First-principles data

N at the bcc Mo Σ3(110) twist grain boundary (Γ = 1/0.84 atoms/nm²) was studied in GGA-PBEsol (remark: only its sign in r2SCAN was checked against measurements), where its Rice-Wang change in the work of separation per solute atom (negative if embrittling) (solute at its most stable site on either fracture surface) equals -0.98 eV.

Within RPBE, Mn segregated at the Σ5 (310)[001] symmetric tilt grain boundary in fcc Cu (Γ = 1/0.81 atoms/nm²) (remark: only its sign in r2SCAN was checked against measurements) is found to have a Rice-Wang change in the work of separation per solute atom (negative if embrittling) (solute left where the cleavage finds it) of 0.47 eV.

Within GGA-PBEsol, W at the (11-21)[1-100] symmetric tilt grain boundary in hcp Ru (one solute atom per 0.84 nm²) (remark: only its sign in r2SCAN was checked against measurements) is found to have a Rice-Wang change in the work of separation per solute atom (negative if embrittling) (solute at its most stable site on either fracture surface) of -0.15 eV.

Within GGA-PBEsol, Ta-doped Σ11 (113)[1-10] symmetric tilt grain boundary in fcc Ir (Γ = 1/0.86 atoms/nm²) (remark: only its sign in r2SCAN was checked against measurements) is found to have a Rice-Wang change in the work of separation per solute atom (negative if embrittling) (solute left where the cleavage finds it) of 0.60 eV.